1. indium zinc oxide (amorphous, 1 In per 5 Zn), Zn atom (bonded to 4 O; 3.33 Å from the defect) at an O vacancy (charge 0; the missing O was bonded to 2 In and 2 Zn; nearest metals In at 1.5 Å, Zn at 2.0 Å, In at 2.5 Å, Zn at 2.5 Å and Zn at 3.3 Å): HSE06 on r2SCAN geometries (remark: such values missed their lab check; a learned potential made the glass; includes a lasting rearrangement of the glass) nuclear quadrupole coupling constant C_Q of ⁶⁷Zn 20.6 MHz
2. a-InGaZnO (In:Ga:Zn = 5:1:3), Zn atom (bonded to 4 O; 3.01 Å from the defect) at an O vacancy holding one H (charge +1; as H on metal; the missing O was bonded to 3 In and 1 Zn; nearest metals Zn at 1.9 Å, In at 2.1 Å, In at 2.2 Å, In at 2.8 Å and Zn at 3.0 Å): DFT (r2SCAN) (remark: such values missed their lab check; a learned potential made the glass) nuclear quadrupole coupling constant C_Q of ⁶⁷Zn -26.5 MHz, electric-field-gradient (EFG) asymmetry η 0.86
3. gallium zinc oxide (amorphous, 1 Ga per 2 Zn), Zn atom (bonded to 4 O; 3.68 Å from the defect) at an O vacancy holding one H (charge -1; as H on metal; the missing O was bonded to 1 Ga and 2 Zn; nearest metals Zn at 1.3 Å, Zn at 2.0 Å, Ga at 2.7 Å, Ga at 3.2 Å and Ga at 3.4 Å): LAK on r2SCAN geometries (remark: such values missed their lab check; a learned potential made the glass; metals trap two of the electrons, and in HSE06 such forms are almost never as stable as charge +1) nuclear quadrupole coupling constant C_Q of ⁶⁷Zn 19.8 MHz
4. gallium zinc oxide (amorphous, 1 Ga per 1 Zn), Zn atom (bonded to 4 O; 3.78 Å from the defect) at an O vacancy holding one H (charge +1; as H on metal; the missing O was bonded to 2 Ga and 1 Zn; nearest metals Ga at 1.8 Å, Zn at 2.0 Å, Ga at 2.8 Å, Ga at 3.5 Å and Ga at 3.6 Å): LAK on r2SCAN geometries (remark: such values missed their lab check; a learned potential made the glass) nuclear quadrupole coupling constant C_Q of ⁶⁷Zn 36.4 MHz
5. gallium zinc oxide (amorphous, 1 Ga per 5 Zn), Zn atom (bonded to 5 O; 3.90 Å from the defect) at an O vacancy (charge 0; the missing O was bonded to 2 Ga and 1 Zn; nearest metals Ga at 1.5 Å, Ga at 1.5 Å, Zn at 2.1 Å, Zn at 3.0 Å and Zn at 3.4 Å): HSE06 on r2SCAN geometries (remark: such values missed their lab check; a learned potential made the glass; the sign means little, as η is near 1) nuclear quadrupole coupling constant C_Q of ⁶⁷Zn -18.5 MHz
6. a-InGaZnO (In:Ga:Zn = 1:3:6), Zn atom (bonded to 3 O; to 4 O without the defect; 2.74 Å from the defect) at an O vacancy holding two H (charge +2; as one H on metal and a hydroxyl; the missing O was bonded to 4 Zn; nearest metals Zn at 1.8 Å, Zn at 2.1 Å, Zn at 2.7 Å, Zn at 2.9 Å and Ga at 3.5 Å): DFT (r2SCAN) (remark: such values missed their lab check; a learned potential made the glass) nuclear quadrupole coupling constant C_Q of ⁶⁷Zn 50.7 MHz, electric-field-gradient (EFG) asymmetry η 0.68
7. indium zinc oxide (amorphous, 1 In per 1 Zn), Zn atom (bonded to 4 O; 3.51 Å from the defect) at an O vacancy holding one H (charge +1; as H on metal; the missing O was bonded to 1 In and 2 Zn; nearest metals Zn at 1.8 Å, In at 2.1 Å, Zn at 2.4 Å, Zn at 3.4 Å and Zn at 3.5 Å): DFT (r2SCAN) (remark: such values missed their lab check; a learned potential made the glass; the structure isn't a minimum in HSE06) nuclear quadrupole coupling constant C_Q of ⁶⁷Zn 33.3 MHz, electric-field-gradient (EFG) asymmetry η 0.60
8. a-InGaZnO (In:Ga:Zn = 3:1:1), Zn atom (bonded to 4 O; 3.52 Å from the defect) at an O vacancy (charge 0; the missing O was bonded to 4 In; nearest metals In at 1.9 Å, In at 2.3 Å, In at 2.6 Å, In at 2.6 Å and In at 2.8 Å): DFT (r2SCAN) (remark: such values missed their lab check; a learned potential made the glass; it may ionize in a larger cell; the sign means little, as η is near 1) nuclear quadrupole coupling constant C_Q of ⁶⁷Zn 13.8 MHz, electric-field-gradient (EFG) asymmetry η 0.93
9. a-InGaZnO (In:Ga:Zn = 2:3:1), Zn atom (bonded to 4 O; 3.56 Å from the defect) at interstitial H (charge +1; as a hydroxyl; nearest metals Ga at 2.4 Å, In at 2.5 Å, Ga at 2.5 Å, Ga at 2.8 Å and Ga at 3.0 Å): HSE06 on r2SCAN geometries (remark: such values missed their lab check; a learned potential made the glass; includes a lasting rearrangement of the glass) nuclear quadrupole coupling constant C_Q of ⁶⁷Zn 11.6 MHz
10. indium zinc oxide (amorphous, 1 In per 2 Zn), Zn atom (bonded to 4 O at 1.93 to 2.10 Å), pristine, quenched model 3: HSE06 on r2SCAN geometries (remark: such values missed their lab check; a learned potential made the glass) nuclear quadrupole coupling constant C_Q of ⁶⁷Zn 43.2 MHz
11. indium zinc oxide (amorphous, 2 In per 1 Zn), Zn atom (bonded to 4 O at 1.92 to 2.07 Å), pristine, quenched model 3: HSE06 on r2SCAN geometries (remark: such values missed their lab check; a learned potential made the glass) nuclear quadrupole coupling constant C_Q of ⁶⁷Zn 21.5 MHz
12. amorphous In-Ga-Zn oxide (In:Ga:Zn = 1:2:1), Zn atom (neighbours O at 1.85, 1.90 and 2.00 Å; nearest metal Zn at 2.82 Å; 2.08 Å from the defect) at an O vacancy (charge +2; the missing O was bonded to 2 Ga and 1 Zn; nearest metals Zn at 2.1 Å, Ga at 2.3 Å, Ga at 2.9 Å, Ga at 3.0 Å and Zn at 3.7 Å): DFT (r2SCAN) (remark: such values missed their lab check; a learned potential made the glass; the sign means little, as η is near 1) nuclear quadrupole coupling constant C_Q of ⁶⁷Zn 43.1 MHz, electric-field-gradient (EFG) asymmetry η 0.85
13. indium zinc oxide (amorphous, 1 In per 3 Zn), Zn atom (bonded to 4 O; 3.63 Å from the defect) at an O vacancy (charge +2; the missing O was bonded to 4 Zn; nearest metals Zn at 1.8 Å, Zn at 1.9 Å, Zn at 2.0 Å, Zn at 2.1 Å and Zn at 3.0 Å): LAK on r2SCAN geometries (remark: such values missed their lab check; a learned potential made the glass; the sign means little, as η is near 1) nuclear quadrupole coupling constant C_Q of ⁶⁷Zn 17.6 MHz
14. a-InGaZnO (In:Ga:Zn = 1:4:1), Zn atom (bonded to 5 O and 1 H; to 5 O without the defect; 1.80 Å from the defect) at interstitial H (charge -1; as H on metal; nearest metals Ga at 1.6 Å, Zn at 1.8 Å, Ga at 2.8 Å, Ga at 2.9 Å and In at 3.1 Å): HSE06 on r2SCAN geometries (remark: such values missed their lab check; a learned potential made the glass; usually not the lowest form at this charge; includes a lasting rearrangement of the glass) nuclear quadrupole coupling constant C_Q of ⁶⁷Zn 11.2 MHz
15. a-InGaZnO4 (low density, 5.53 g/cc), Zn atom (bonded to 4 O; 3.50 Å from the defect) at an O vacancy with one H 2.6 Å away (charge -1; as H on metal; the missing O was bonded to 2 In and 1 Zn; the metals nearest to the vacant site are In at 1.5 Å, In at 1.9 Å, Zn at 3.3 Å, Zn at 3.4 Å and Zn at 3.5 Å): HSE06 on r2SCAN geometries (remark: such values missed their lab check; a learned potential made the glass; the structure isn't a minimum in HSE06; metals trap two of the electrons, and in HSE06 such forms are almost never as stable as charge +1) nuclear quadrupole coupling constant C_Q of ⁶⁷Zn 28.2 MHz
16. a-InGaZnO (In:Ga:Zn = 3:1:2), Zn atom (bonded to 5 O; 3.65 Å from the defect) at an O vacancy with one H 2.8 Å away (charge -1; as H on metal; the missing O was bonded to 2 In, 1 Ga and 1 Zn; the metals nearest to the vacant site are In at 1.5 Å, In at 2.1 Å, Zn at 2.2 Å, Ga at 2.2 Å and Ga at 3.4 Å): LAK on r2SCAN geometries (remark: such values missed their lab check; a learned potential made the glass; metals trap two of the electrons, and in HSE06 such forms are almost never as stable as charge +1) nuclear quadrupole coupling constant C_Q of ⁶⁷Zn -26.6 MHz
17. indium zinc oxide (amorphous, 5 In per 1 Zn), Zn atom (bonded to 5 O; to 4 O without the defect; 3.92 Å from the defect) at an O vacancy (charge +2; the missing O was bonded to 4 In; nearest metals In at 2.0 Å, In at 2.5 Å, In at 2.9 Å, In at 3.0 Å and Zn at 3.2 Å): DFT (r2SCAN) (remark: such values missed their lab check; a learned potential made the glass; includes a lasting rearrangement of the glass) nuclear quadrupole coupling constant C_Q of ⁶⁷Zn -14.8 MHz, electric-field-gradient (EFG) asymmetry η 0.61
18. gallium zinc oxide (amorphous, 2 Ga per 1 Zn), Zn atom (bonded to 4 O; 3.15 Å from the defect) at an O vacancy (charge 0; the missing O was bonded to 2 Ga and 1 Zn; nearest metals Ga at 1.5 Å, Ga at 1.6 Å, Zn at 2.4 Å, Zn at 3.1 Å and Ga at 3.2 Å): HSE06 on r2SCAN geometries (remark: such values missed their lab check; a learned potential made the glass) nuclear quadrupole coupling constant C_Q of ⁶⁷Zn -27.8 MHz
19. a-InGaZnO (In:Ga:Zn = 2:1:3), Zn atom (bonded to 4 O at 1.90 to 2.10 Å), pristine, quenched model 4: DFT (r2SCAN) (remark: such values missed their lab check; a learned potential made the glass) nuclear quadrupole coupling constant C_Q of ⁶⁷Zn -26.1 MHz, electric-field-gradient (EFG) asymmetry η 0.42
20. a-InGaZnO (In:Ga:Zn = 2:1:2), Zn atom (bonded to 4 O at 1.90 to 2.17 Å), pristine, quenched model 7: HSE06 on r2SCAN geometries (remark: such values missed their lab check; a learned potential made the glass) nuclear quadrupole coupling constant C_Q of ⁶⁷Zn 21.4 MHz
21. a-InGaZnO (In:Ga:Zn = 5:1:6), Zn atom (bonded to 4 O; 3.15 Å from the defect) at an O vacancy holding one H (charge -1; as H on metal; the missing O was bonded to 2 In and 2 Zn; nearest metals Zn at 1.8 Å, In at 1.9 Å, In at 1.9 Å, Zn at 2.5 Å and Zn at 3.1 Å): DFT (r2SCAN) (remark: such values missed their lab check; a learned potential made the glass; the structure isn't a minimum in HSE06; metals trap two of the electrons, and in HSE06 such forms are almost never as stable as charge +1) nuclear quadrupole coupling constant C_Q of ⁶⁷Zn -16.5 MHz, electric-field-gradient (EFG) asymmetry η 0.36
22. gallium zinc oxide (amorphous, 5 Ga per 1 Zn), Zn atom (bonded to 4 O; 2.87 Å from the defect) at interstitial H (charge +1; as a hydroxyl; nearest metals Ga at 2.4 Å, Ga at 2.4 Å, Ga at 2.8 Å, Zn at 2.9 Å and Ga at 3.0 Å): DFT (r2SCAN) (remark: such values missed their lab check; a learned potential made the glass; the sign means little, as η is near 1) nuclear quadrupole coupling constant C_Q of ⁶⁷Zn 16.2 MHz, electric-field-gradient (EFG) asymmetry η 0.94
23. amorphous In-Ga-Zn oxide (In:Ga:Zn = 2:1:1), Zn atom (bonded to 6 O; 3.72 Å from the defect) at an O vacancy with one H 2.2 Å away (charge -1; as H on metal; the missing O was bonded to 1 In and 2 Ga; the metals nearest to the vacant site are Ga at 1.0 Å, Ga at 1.8 Å, In at 2.7 Å, In at 3.0 Å and Zn at 3.4 Å): HSE06 on r2SCAN geometries (remark: such values missed their lab check; a learned potential made the glass; metals trap two of the electrons, and in HSE06 such forms are almost never as stable as charge +1) nuclear quadrupole coupling constant C_Q of ⁶⁷Zn 14.5 MHz